DFT results

Crystal & Symmetry & System & Theory & Remark & Result \\
\hline
SnO2 & - & sheet, two layers, turned 180°, O over Sn & PBEsol & doubtful & electron affinity 6.06 eV \\
AsGaInN & Pmm2 & - & PBE+D3 & - & density of states within about 0.4 eV of the Fermi level 0.220 states/eV per atom \\